DFT results

reaction Rh(acac)(cod)* → Rh(acac)* + cod* on Rh(211) precovered with 7.9 NH per nm², 1.78 nm² cell, acac: acetylacetonate, cod: 1,5-cyclooctadiene / RPBE//rev-vdW-DF2 (remark: the surface itself rearranges; the path may rise further; only an estimate, as no saddle converged; the reactant is unbound in this method, so this means little) / activation barrier from the adsorbed reactant 2.08 eV
polar orthorhombic (Pca21) ZrO2 with Lu on 6.25% of the cation sites and compensating vacancies on 1.56% of the O sites, (001) film at +2% biaxial strain, one quasi-random Zr30Lu2O63 cell, uniform polarization reversal with the polar and spacer layers swapping roles / HSE06 on r2SCAN+rVV10 geometries / calculated band gap (at the transition state) 4.98 eV
molecular solid Pb(C4H10NS)2 (C4H10NS SMILES: CN(C)CC[S-]), molecular crystal, space group P212121, 4 formula units per primitive cell, an ordered model of a disordered crystal / r2SCAN-D4//rev-vdW-DF2 (remark: the same calculation in rev-vdW-DF2 missed its lab check on differences between like compounds) / static sublimation energy (no vibrations) 119.6 kJ/mol / sublimation enthalpy at 298 K 116.0 kJ/mol / D4 dispersion part of the static sublimation energy 65.7 kJ/mol
rearranged form of bare monoclinic HfO2(001), then modified (added HCl: 5.7 per nm²), recoil ejection of HfCl2 from the surface, 10.75 eV recoil along the outward surface normal applied to HfCl2 as a unit, bridging ligands included, 5 Hf-O and 1 Cl-Hf surface bonds, Hf 2.20 Å beneath the topmost atom, 1.06 nm² supercell, T = 0 K, single MD trajectory, fragment taken as the kicked atoms with any ligands carried along, less any that detached / r2SCAN molecular dynamics (remark: may be off, as the trajectory didn't conserve energy well) / force pulling the departing fragment back (at 19.3 fs) 4.84 eV/Å / force pulling the departing fragment back (at 38.8 fs) 4.09 eV/Å / force pulling the departing fragment back (at 62.8 fs) 3.75 eV/Å / force pulling the departing fragment back (at 92.03 fs) 3.43 eV/Å / force pulling the departing fragment back (at 130.54 fs) 2.70 eV/Å / force pulling the departing fragment back (at 196.28 fs) 0.98 eV/Å
monoclinic Hf0.75Zr0.25O2, space group P21/c, with Ge substituted on 6.25% of the cation sublattice, cell and ions relaxed to zero stress, single Hf23Zr7Ge2O64 SQS cell / r2SCAN+rVV10 / effective coordination number of O 3.3 / mean bond length of O 2.108 Å
decomposition of SiBrI* to SiBr* and I* on the Sc/Si-terminated (010) surface of ScSi indexed with c < a < b / RPBE//rev-vdW-DF2 (remark: not checked against measurements; an adsorbate has partly split) / reaction energy (each species adsorbed separately) -1.48 eV
bare Pt(111), ordered monolayer of the sulfonic acid C6H6O3S (R-SO3H → RSO3* + ½ H2, R = phenyl), 4.28 molecules per nm², 2 per cell / r2SCAN+rVV10 on rev-vdW-DF2 geometries (remark: not checked against measurements; includes a rearrangement of the surface) / reaction energy per molecule (from the uncoated surface and the gas, negative if favourable) -1.02 eV
amorphous indium gallium zinc oxide with an atomic ratio of In:Ga:Zn = 2:1:3, In atom (neighbours O at 2.05, 2.17, 2.20, 2.22 and 2.26 Å; nearest metal Zn at 3.29 Å; 2.57 Å from the defect) at interstitial H (charge +1; as a hydroxyl; nearest metals In at 2.5 Å, In at 2.6 Å, Ga at 2.6 Å, Zn at 2.7 Å and In at 2.7 Å) / r2SCAN ΔSCF (remark: not checked against measurements; a learned potential made the glass; without the cell's charged background, about 0.2 eV higher per unit of positive charge) / core-level In 3d binding-energy shift (relative to its element's mean in the defect-free film) 0.34 eV
amorphous indium gallium zinc oxide with an atomic ratio of In:Ga:Zn = 1:1:2, Ga atom (with a share of the trapped electrons; neighbours O at 1.85, 1.90 and 1.92 Å; nearest metal Zn at 2.57 Å; 1.43 Å from the defect) at an O vacancy (charge 0; the missing O was bonded to 1 Ga and 3 Zn; nearest metals Ga at 1.4 Å, Zn at 1.7 Å, Zn at 1.7 Å, Zn at 2.3 Å and Zn at 3.3 Å) / r2SCAN (remark: not checked against measurements; a learned potential made the glass; with the core hole its sign may differ) / initial-state Ga 1s binding-energy shift (relative to its element's mean in the defect-free film) 0.21 eV / initial-state Ga 1s binding-energy shift (relative to the same atom without the defect) 0.37 eV
β-Si3N4(0001) with NH2 at 6.0 × 10¹⁴ cm⁻² and NH at 6.0 × 10¹⁴ cm⁻², reaction N-Ta(NH2)(NMe2)3* + NH3 → N-Ta(NH2)2(NMe2)2* + HNMe2 (co-reactant's ligand exchange; following N-H* + Ta(NMe2)5 → N-Ta(NMe2)4* + HNMe2 and then N-Ta(NMe2)4* + NH3 → N-Ta(NH2)(NMe2)3* + HNMe2; the grafted Ta is bonded to one NH of the surface), periodic cell with a 1.50 nm² cross section / HSE06-D3(BJ)//r2SCAN+rVV10 / calculated gap of the thin slab with its surface states (before the step) 4.11 eV / highest occupied level of the slab (before the step, relative to vacuum) -4.93 eV / lowest unoccupied level of the slab (before the step, relative to vacuum) -0.82 eV / calculated gap of the thin slab with its surface states (at the transition state) 4.20 eV / calculated gap of the thin slab with its surface states (after the step, with any gaseous product gone) 4.16 eV / highest occupied level of the slab (after the step, with any gaseous product gone, relative to vacuum) -5.07 eV
amorphous indium gallium zinc oxide with an atomic ratio of In:Ga:Zn = 1:3:2, O atom (bonded to 1 In and 2 Ga; 3.31 Å from the defect) at interstitial H (charge -1; as a hydroxyl; nearest metals Zn at 2.7 Å, Ga at 2.7 Å, Ga at 2.9 Å, In at 2.9 Å and Ga at 3.2 Å) / r2SCAN (remark: such values missed their lab check; a learned potential made the glass; metals trap two of the electrons, and in HSE06 such forms are almost never as stable as charge +1) / quadrupole coupling C_Q of ¹⁷O 5.07 MHz / field-gradient asymmetry η 0.30
NiCl2 (10-14) with one NiCl2 unit added, reaction NiBr2* → NiBr2(g) at the added Ni atom (originally bonded to 4 Cl), lateral cell area of 1.44 nm² / HSE06-D3(BJ)//r2SCAN+rVV10 (remark: not checked against measurements) / desorption energy of the etch product 1.50 eV
amorphous Ga-Zn-O with Ga:Zn = 5:1, Ga atom (bonded to 4 O and 1 H; to 4 O without the defect; 1.81 Å from the defect) at interstitial H (charge -1; as H on metal; nearest metals Ga at 1.7 Å, Ga at 1.8 Å, Ga at 2.8 Å, Ga at 3.0 Å and Ga at 3.6 Å) / r2SCAN (remark: not checked against measurements; a learned potential made the glass; usually not the lowest form at this charge; includes a lasting rearrangement of the glass; without the cell's charged background, about 0.2 eV higher per unit of positive charge; with the core hole its sign may differ) / initial-state Ga 1s binding-energy shift (relative to its element's mean in the defect-free film) -0.03 eV / initial-state Ga 1s binding-energy shift (relative to the same atom without the defect) -0.15 eV
interstitial H in non-crystalline In-Zn oxide of metal ratio In:Zn = 1:5, averaged across sites / HSE06 + transition-state theory with r2SCAN prefactors (remark: a learned potential made the glass; not checked against measurements; only 8 of 24 sites gave a value; a larger cell would probably lower r2SCAN's barrier at most sites) / log10 of the lowest-barrier hop's rate per second (charge -1, from H on metal to a hydroxyl, at 100 °C) -0.4
amorphous SiO2 with 4.1 OH per nm², band of the bend of OH bonded to Hf and Si (mixed with the Si-O stretch of OH bonded to Si; one mode per cell) at the reacting site before the step O-H* + O-Hf(OMe)3* → (O)2Hf(OMe)2* + MeOH (earlier: Hf(OMe)4 monomer binds at O-H and loses OMe as MeOH), 1.5 nm² cell / r2SCAN+rVV10 (remark: one small patch, and a learned potential made the glass) / share of the named motion in the band 58 %
holmium-doped HfO2 in the polar Pca2_1 phase, Ho on 6.25% of cation sites with compensating V_O on 1.56% of O sites, zero stress, single Hf30Ho2O63 SQS, homogeneous polarization switching via the tetragonal phase / r2SCAN+rVV10 (remark: not checked against measurements; the tetragonal structure is distorted) / switching barrier 67.1 meV per formula unit / energy of the reversed state relative to the start, with the dopants left in place 17.6 meV per formula unit / spontaneous polarization (half the charge switched along c) 49.2 μC/cm²
oxidation of the Ge–S bond in the GeS2 cluster model GeH2(OH)-SGeH3 by H2O2 in aqueous solution, 3 addl. explicit H2O, 1 M etchant, alt. path (not lowest found), stepwise oxidation / PBE0-D3(BJ)/SMD//B3LYP-D4 (remark: this method missed its lab check) / Gibbs energy barrier at 25 °C (largest rise from the reactants or any minimum reached first) 135.7 kJ/mol
Si, Au–Sn complex (Au_Si–Sn_Si), charge +1, spin 1, about C3v symmetry, nucleus: Au with 3 Si at 2.42 Å and 1 Sn at 2.70 Å, part of the defect and with the most spin / DD-PBE0 on HSE06 geometries (remark: transition-metal guests' couplings missed their lab check; the ground state is unsure; the orbital term is left out, and may be large) / isotropic ¹⁹⁷Au hyperfine coupling a -25.7 MHz / axial ¹⁹⁷Au hyperfine coupling b (A∥ = a + 2b) -9.44 MHz
TiO2-terminated tetragonal SrTiO3(001), initially clean, with 0.8 HCl nm⁻² adsorbed, lateral cell area of 1.21 nm² / RPBE//r2SCAN+rVV10 / shift of the vacuum level from the unmodified surface (against the potential deep in the slab) 0.60 eV
decomposition of SiF3CH3* into SiF2CH3* and F* over Si/Ti-terminated TiSi2(131) in the C54 phase (lattice constants ordered a < b < c) / RPBE//rev-vdW-DF2 (remark: DFT didn't follow the whole path) / activation barrier from the adsorbed reactant 0.54 eV / energy of the transition state relative to the gas-phase reactant 0.35 eV
Al3Zr (I4/mmm), unsupported nanowire of diameter 0.62 nm with its axis along [100], made, D0₂₃ structure, repeat unit Al5Zr2 (7 atoms), 300 K, transport along the nanowire axis / RPBE on rescaled r2SCAN geometries (remark: not checked against measurements) / ballistic conductance (Fermi level shifted by -0.2 eV) 4.13 G₀ / ballistic conductance (Fermi level shifted by -0.1 eV) 4.06 G₀ / ballistic conductance (Fermi level shifted by +0.1 eV) 3.95 G₀ / ballistic conductance (Fermi level shifted by +0.2 eV) 3.24 G₀
h-BN (P63/mmc), N on B's site next to a vacancy of B, at the measured lattice, charge 0, spin 1/2, about Cs symmetry, nucleus: B with 3 N at 1.38 to 1.55 Å, 3.7 Å from the atom with the most spin / DD-PBE0 on HSE06 geometries / isotropic ¹¹B hyperfine coupling a 5.74 MHz / axial ¹¹B hyperfine coupling b (A∥ = a + 2b) 5.39 MHz / quadrupole coupling eQVzz/h of ¹¹B 2.93 MHz / net spin on the atom (in its Voronoi cell) 0.010 electrons
NTa (P-62m), ε-phase, tensile loading axis [10-10], lateral and shear stresses relaxed / r2SCAN / transverse strain (perpendicular to the load and to [-12-10], at 1% tensile strain) -0.2 % / transverse strain (perpendicular to the load and to [-12-10], at 2.5% tensile strain) -0.4 % / transverse strain (perpendicular to the load and to [-12-10], at 5% tensile strain) -0.7 % / transverse strain (perpendicular to the load and to [-12-10], at 7.5% tensile strain) -1.0 % / transverse strain (perpendicular to the load and to [-12-10], at 10% tensile strain) -1.3 % / transverse strain (perpendicular to the load and to [-12-10], at 12.5% tensile strain) -1.4 %
α-AlF3(01-12) at its sixfold site, reaction Al* + 3 F* + THF(g) → Al vacancy + AlF3(THF)(g) at a top Al atom (originally bonded to 6 F), 1.92 nm² cell / ωB97M-V//r2SCAN+rVV10 (remark: not checked against measurements) / overall reaction energy per atom removed 3.78 eV
HfZrO4 (Pc), N on O's site next to N on O's site, polar orthorhombic phase, Hf and Zr in alternate (001) planes, charge +1, spin 1/2, on the O site with 1 Hf and 2 Zr at a mean 2.11 Å and the O site with 1 Hf and 2 Zr at a mean 2.11 Å, about C1 symmetry, nucleus: Zr with 6 O at 2.11 to 2.34 Å and 1 N at 2.19 Å, 3.03 Å from the atom with the most spin / HSE06 (remark: the isotropic part lacks core polarization) / axial ⁹¹Zr hyperfine coupling b (A∥ = a + 2b) -7.89 MHz
Si on C's site near the interface of nitrided SiO2 on 4H-SiC(11-20), 2.1 Å into the 4H-SiC from interface 2, at a site bonded to 4 Si, Fermi level at the VBM of 4H-SiC, against Si and graphite / r2SCAN (remark: one site in one model; not checked against measurements) / formation energy (charge +2) 4.81 eV / formation energy (charge +1) 4.29 eV / formation energy (charge 0) 4.29 eV
a-LaAlO3, one Kr atom, saddle-point configuration at one amorphous cell's bottleneck, nearest atom 1.81 Å from the bottleneck center in the gas-free matrix, minimum penetrant–matrix distance Kr–O 2.56 Å / r2SCAN+rVV10 (remark: a learned potential made the glass; bonds of the glass change; what the saddle joins is unconfirmed; the barrier is only a lower bound for its path; a lower path may be missing) / Bader charge of Kr -0.02 e / largest displacement of an atom of the glass 2.07 Å / strain energy of the glass 1.99 eV / strain energy that stays once the gas is removed 0.15 eV
MoO2Cl2(ads) → MoO2Cl(ads) + Cl(ads) on Si-terminated Mo3Si(110) at an Cl precoverage of 7.4 nm⁻², simulation cell of 1.35 nm² in the surface plane / rev-vdW-DF2 (remark: the barrier may be too high, as the path starts above the reactants' lowest state; the layer rearranges into a higher form than its reference, and a lower one may exist; the saddle is mainly another motion than the bond's breaking) / Mo-Cl distance in the transition state (breaking bond) 2.38 Å / magnitude of the transition state's imaginary frequency (rigid slab) 50 cm-1 / net Bader charge on the adsorbate in the transition state -2.38 e / zero-point correction to the forward barrier -0.02 eV
zinc-blende Si0.5Ge0.5, Nb replacing Si, an ordered alloy, charge -1, spin 1, about Td symmetry, nucleus: Si with 4 Ge at 2.38 to 2.40 Å, 3.96 Å from the atom with the most spin, mean of 12 alike / PBEsol on HSE06 geometries / net spin on the atom (in its Voronoi cell) 0.018 electrons
the first intermediate in the aqueous cleavage of the Si-N bond of Si(OH)3-NH2 (a cluster model of silicon nitride) by HF2⁻, no further explicit waters, etchant at 1 mol/L, associative path; at this point: adduct / ωB97M-V/SMD//B3LYP-D4 / Si-N Wiberg bond order (bond to the leaving group) 0.79 / intrinsic atomic orbital charge on the central Si 1.86 e / intrinsic atomic orbital charge on the leaving N -1.06 e / Si-F Wiberg bond order (new bond) 0.46
interstitial H in non-crystalline In-Ge oxide of metal ratio In:Ge = 5:1, 155-atom model no. 5 / r2SCAN (remark: a learned potential made the glass; not checked against measurements; the RPA puts such levels lower in energy) / transition level below conduction band (+1/-1, between each charge's most stable site, counting only the hydride at -1) -1.41 eV
protolysis reaction IrCl(CO)3(g) + HN(CH3)2(g) → Ir(N(CH3)2)(CO)3(g) + HCl(g) / ωB97X-D3(BJ) / Ir-Cl distance (reacting bond in the first reactant) 2.33 Å / Ir-Cl Mayer bond order (reacting bond in the first reactant) 0.75 / Hirshfeld charge on the Ir in the first reactant 0.00 e / H-N distance (reacting bond in the second reactant) 1.01 Å / H-N Mayer bond order (reacting bond in the second reactant) 0.98